According to SOGGA11, a Zr substitutional on Hf (ZrHf) in monoclinic Ba2HfSe4 (P2_1/m, monoclinic) (1/4 substitution) (remark: doubtful: it includes the strain energy of another functional's geometry) has a substitution energy of 0.00 eV. At the HSE06 level, a (100) film of LaPtAuAl2 (about 9 Å thick (on the ordered crystal's own axes), with Mg for the outermost Al) shows a calculated band gap of 0.00 eV. According to optB88-vdW, a neutral Al vacancy (next to 6 Al and 6 Zr) in HfZr3Al2C2 (P3m1) (32-atom cell, from the pure elements) (remark: doubtful: it includes the strain energy of another functional's geometry) has a formation energy of 2.62 eV. According to MACE-MPA-0 (machine-learned potential), a Ca substitutional on Ba (CaBa) in hexagonal barium disilicide (BaSi2) (P6/mmm, hexagonal) (1/12 substitution) has a substitution energy of 0.22 eV. According to PBEsol, a neutral S vacancy in K3NaS2O8 (P-3m1) (28-atom cell) has a net spin moment of the cell of 6 μB and a largest spin moment on one atom of 1.351 μB. According to HSE06+D3, PNF2 (Cmc21) has a calculated band gap of 7.49 eV. According to PBEsol, elpasolite Cs2NaUCl6 (remark: doubtful) has a calculated widest gap near the Fermi level of 0.446 eV and a calculated gap between filled and empty levels of 0.446 eV. At the HSE06 level, the (010) surface of Cs2AgVS4 (Fddd) (13.9 Å film) shows a surface energy of 0.19 J/m2. According to r²SCAN, orthorhombic ZnIn5As5Sb (Fmm2, orthorhombic) (dopants far apart) (remark: doubtful: the reference from which the result counts may be unsound) has an interaction energy of the pair (negative for attraction) of -0.060 eV. According to HSE06, a neutral Ti vacancy (site 1 of 2) in SrCaTi2N4 (P4mm) (32-atom cell) (remark: doubtful) has a net spin moment of the cell of 4 μB. At the HSE06 level, a (100)-cut slab of Au4Ag5In (roughly 7 angstroms thick, using the ordered phase's crystallographic axes, outermost silver atoms replaced by platinum) shows a calculated band gap of 0.00 eV. At the PBEsol level, a (110)-oriented surface of monoclinic SrGeV2O8 (C2/m, monoclinic) (d_slab = 9.2 Å) shows an ionization potential of 8.20 eV.